First-principles data

At the a collision-limit estimate on PBE0-D3(BJ) level, the gas-phase reaction WO(OtBu)4 → WO(OtBu)3 + OtBu (remark: not checked against measurements) shows a log10 of the upper limit to the high-pressure-limit rate constant (s⁻¹) at 200 °C of -15.3, a log10 of the upper limit to the high-pressure-limit rate constant (s⁻¹) at 300 °C of -8.8 and a log10 of the upper limit to the high-pressure-limit rate constant (s⁻¹) at 400 °C of -4.3.

At the PBEsol on r2SCAN geometries level, nickel diffusion by exchange with a vacancy in ZrN (Fm3̄m) (replacing zirconium, with a zirconium-site vacancy as its partner) (remark: not checked against measurements; activation energies built on it missed their lab check) shows a migration barrier in all three dimensions of 2.71 eV and an energy of the highest solute–vacancy exchange transition state above the lowest-energy solute–vacancy pair of 2.71 eV.

At the ωB97X-D3(BJ) level, gaseous ZnCl(NEtMe)⁻ (doublet, anion of: chloro(ethylmethylamido)zinc) shows a R_Zn–Cl of 2.304 Å, a R_Zn–N of 1.918 Å and a ∠Cl–Zn–N of 113 deg.

At the r2SCAN+rVV10 level, one K atom on free-standing monolayer h-BN with a four-atom hole (one N and its three neighbours) whose 6 rim atoms are replaced by O (remark: this method missed its lab check) shows a −ΔE_ads at the most stable site, relative to the free atom of 1.03 eV, a penetration transition-state energy vs. free atom of -0.86 eV, an energy at the most stable site relative to bulk K of -0.11 eV, a formation energy of the pass-through transition state, referenced to bulk K of 0.06 eV, a relative energy of the deepest site (zero: adatom on pristine sheet) of -0.83 eV and an energy at the top of the pass-through path measured from the adatom state on the pristine monolayer of -0.66 eV.

According to HSE06 on r2SCAN geometries, an added Li atom in a-La₂O₃ (+1 charge state, average over supercells) (remark: not checked against measurements; a learned potential made the glass) has an Em for migration 10 Å away from the lowest-energy site of 1.80 eV.

At the HSE06-D3(BJ)//r2SCAN+rVV10 with a ωB97M-V cluster correction level, the etch step (*Si)2(*SiCl)Si• + Br2(g) → (*Si)2(*SiCl)SiBr + Br(g) (the dangling bond taking Br from Br2) on Si(100)-(2×1):Cl with one Cl on each dimer atom (1.18 nm² slab cell) (remark: not checked against measurements) shows an energy of the desorbed gaseous product relative to its adsorbed state of 0.17 eV.

According to r2SCAN+rVV10, a top Si atom (originally bonded to 3 O and 1 F) carrying 1 CH3COO (the surface has 1 F fewer) on α-cristobalite SiO₂(101) with 4.9 F atoms per nm² (1.63 nm² slab cell) has a Si Bader charge of 3.35 e, a total net charge on the ligands (Bader) of -0.82 e, an outward relaxation of the Si atom of 0.00 Å, a bond length from the Si atom to its nearest bonded surface atom of 1.61 Å and a number of bonds still linking the Si atom to the surface of 3.

At the rev-vdW-DF2 with HSE06 band edges level, a nickel atom occupying a gallium lattice site in zinc blende GaAs (Δμi = 0 for all elements, relative to the elemental phases) (remark: not checked against measurements) shows a defect formation energy E^f for a mid-gap Fermi level of 1.44 eV and a favored charge state for the Fermi level at the gap center of -1 e.

At the GGA-PBEsol level, the band of the symmetric Mo-Cl stretch of Cl bonded to Mo (one mode per cell) at the reacting site after the step N-H* + MoCl5 → N-MoCl4* + HCl on β-Si₃N₄(0001) functionalized with NH₂ at 6.0/nm² and NH at 6.0/nm² (1.5 nm² per periodic cell) (remark: such values missed their lab check in r2SCAN+rVV10; the product may have lower forms; less sure, as it couples to atoms that were held) shows a harm. freq. of 345 cm^-1.

According to rev-vdW-DF2, CCCCHO on Mo(110) (remark: this method missed its lab check) has a formation energy (gas-phase references: CH₄, H₂O, H₂) of 3.40 eV.

According to HISS, Cl on O's site in amorphous In-Zn oxide (In:Zn = 2:1) (at an O site originally bonded to In at 2.10 Å, In at 2.18 Å, In at 2.26 Å, In at 2.26 Å, Fermi level at the conduction band minimum, against ½Cl2 and ½O2) (remark: a learned potential made the glass; not checked against measurements; one site in one model) has an energy required to form the defect in charge state +1 of 1.27 eV.

At the HSE06 on r2SCAN geometries level, an O atom (bonded to 1 In and 3 Zn; 2.96 Å from the defect) at an O vacancy (charge 0; the missing O was bonded to 3 In; nearest metals In at 1.9 Å, In at 2.0 Å, In at 2.1 Å, Zn at 2.9 Å and Ga at 3.4 Å) in melt-quenched amorphous InGaZnO₄ (quench rate 3 K/ps) (remark: such values missed their lab check; a learned potential made the glass) shows a C_Q(¹⁷O) of -2.74 MHz.

According to scalar-relativistic PBE0, a two-atom system of uncharged S and Hg in free space (lowest state found, classical two-body scattering using the repulsive portion of V(R), COM collision energy) (remark: not checked against measurements) has a momentum-transfer cross section at 100 eV of 4.20 Å², a momentum-transfer cross section at 300 eV of 2.64 Å², a momentum-transfer cross section at 1000 eV of 1.44 Å² and a momentum-transfer cross section at 3000 eV of 0.733 Å².

At the r2SCAN + dilute-defect thermodynamics level, antisite–interstitial pair (Ti_Al + Al_i) in Al₃Ti (I4/mmm) (minimum-energy arrangement from the configurations searched, D022-type crystal) (remark: not checked against measurements; uses lower magnetic states in which it wasn't relaxed) shows an effective defect formation energy E_f,eff from the local Arrhenius slope of concentration at 300 °C, stoichiometric compound of 4.16 eV, an Arrhenius formation energy at 300 °C in Al-rich material (0.2 at.% excess Al) of 5.16 eV and an Arrhenius formation energy at 300 °C in Ti-rich material (0.2 at.% excess Ti) of 3.15 eV.

According to transition-state theory on optB88-vdW//r2SCAN+rVV10, the reaction MoCl5 → MoCl4* + Cl* at a full inhibitor layer of 1,2-ethanedithiol (bound by ethanedithiol → C2H4* + 2 S* + H2; 2.0 per nm²), less one molecule per cell, on clean (110) facet of W (A = 1.48 nm², P = 10 Pa) (remark: not checked against measurements; the inhibitors move aside, over an unknown barrier; with estimated vibrations) has an Arrhenius activation energy Ea with the adsorbed state as initial state, T = 400 °C of 0.42 eV, a log10 k_fwd (k_fwd in s⁻¹, adsorbed reactant) at 400 °C of 10.1, a log10 of the reverse rate constant in s⁻¹ at 400 °C of 4.3 and a log10 of the reaction probability per surface collision at 400 °C of 0.0.

According to r2SCAN-D4 on a saddle from the learned potential OrbMol-v2, the gas-phase reaction HfCl4 + SiH(OSiH3)3 → Hf(Si(OSiH3)3)Cl3 + HCl (second reactant: a molecular model of a hydride; surface modeled: silica) (remark: not checked against measurements; DFT didn't confirm this saddle) has a singlet TS electronic energy with respect to the isolated reactants of 147.7 kJ mol⁻¹.